Calculated properties

InAl2N3 (indium aluminum nitride) in P-3m1, at 3 GPa by DFT (LDA) -> calculated band gap 2.39 eV
NaMg2InSe4 in I-42m by DFT (PBEsol) -> compression modulus 39 GPa